Computed values

Crystal; System; Functional; Remark; Bader charge of Mo (ground state) [e]; Bader charge of Mo (with the core hole, counting its charge) [e]
clean Mo(110); "surface Mo atom (bonded to 10 Mo, and to N of the adsorbate; 0.4 Å above the adsorbate-free surface's top heavy atom; one of 2 alike) beside intact adsorbed Mo(NtBu)2(NMe2)2, adsorbed at a surface density of 0.65 × 10¹⁴ per cm²"; r2SCAN on r2SCAN+rVV10 geometries; at best metastable, as a reacted form is lower; 0.48; 0.01